Calculated properties

Q: What does LDA give for Co3Ti2V (P3m1) (at 6 GPa)?
A: The electronic density of states near the Fermi level (within about 0.2 eV) is 1.238 states/eV per atom, the spin polarization near the Fermi level is -4.43 % and the largest atomic spin magnetic moment is 0.471 Bohr magnetons.